Computed values

DFT (PBEsol) gives cubic SZn an incompressibility of 80 GPa. Experiment gives SZn (F-43m) a bulk modulus of 76.37 GPa (zincblende).